First-principles data

We ran RPBE//r²SCAN+rVV10 on the removal of one surface atom as HfF4(g) on amorphous HfO2 with 2.5 oxygen atoms per nm² of its clean surface exchanged for fluorine at 2 F per O (1.20 nm² cell) (remark: not checked against measurements; a rebuilt layer, which a real surface needn't reach; an upper bound; one patch of a glass that a learned potential made) and found that its removal energy at the easiest site found, with any ligands taken from the surface is 3.93 eV.